{"formula": "WSeTe", "sg": "Amm2, orthorhombic", "xc": "r2SCAN+rVV10", "remark": "doubtful: it includes the strain energy of another functional's geometry", "total-energy difference E − E(ordered Pnnm) [meV per atom]": 20.79}